First-principles data

compound & case & functional & remark & initial-state O 1s core-level shift (CLS) from the mean O binding energy in the defect-free film [eV] & initial-state O 1s core-level shift (CLS) from the same atom's binding energy in the pristine structure [eV] \\
\hline
amorphous In-Zn oxide (In:Zn = 1:1) & O atom (bonded to 3 In and 1 Zn; 3.69 Å from the defect) at interstitial H (charge -1; as a hydroxyl; nearest metals Zn at 2.5 Å, In at 2.6 Å, In at 2.8 Å, Zn at 2.8 Å and In at 3.5 Å) & r2SCAN & not checked against measurements; a learned potential made the glass; it may ionize in a larger cell; metals trap two of the electrons, and in HSE06 such forms are almost never as stable as charge +1; includes a lasting rearrangement of the glass; without the cell's charged background, about 0.2 eV higher per unit of positive charge; with the core hole its sign may differ & 0.41 & 0.07 \\
amorphous 1:4:1 indium-gallium-zinc oxide & O atom (bonded to 3 Ga; 3.87 Å from the defect) at interstitial H (charge -1; as a hydroxyl; nearest metals Ga at 2.3 Å, Ga at 2.5 Å, Ga at 2.5 Å, Ga at 2.6 Å and Ga at 2.7 Å) & r2SCAN & not checked against measurements; a learned potential made the glass; it may ionize in a larger cell; metals trap two of the electrons, and in HSE06 such forms are almost never as stable as charge +1; without the cell's charged background, about 0.2 eV higher per unit of positive charge; with the core hole its sign may differ & 0.52 & -0.35 \\
amorphous In-Ga-Zn oxide (In:Ga:Zn = 3:1:1) & O atom (bonded to 2 In and 1 Zn; to 3 In and 1 Zn without the defect; 3.88 Å from the defect) at interstitial H (charge +1; as a hydroxyl; nearest metals Zn at 2.4 Å, Zn at 2.4 Å, In at 2.7 Å, In at 2.9 Å and Ga at 3.0 Å) & r2SCAN & not checked against measurements; a learned potential made the glass; without the cell's charged background, about 0.2 eV higher per unit of positive charge; with the core hole its sign may differ & -0.31 & -0.10 \\
amorphous indium gallium oxide with an atomic In:Ga ratio of 2:1 & O atom (bonded to 4 In; 3.51 Å from the defect) at an O vacancy holding one H (charge -1; as H on metal; the missing O was bonded to 2 In and 2 Ga; nearest metals In at 1.9 Å, Ga at 2.1 Å, In at 2.2 Å, Ga at 2.3 Å and Ga at 3.4 Å) & r2SCAN & not checked against measurements; a learned potential made the glass; it may ionize in a larger cell; metals trap two of the electrons, and in HSE06 such forms are almost never as stable as charge +1; includes a lasting rearrangement of the glass; without the cell's charged background, about 0.2 eV higher per unit of positive charge; with the core hole its sign may differ & -0.38 & 0.00 \\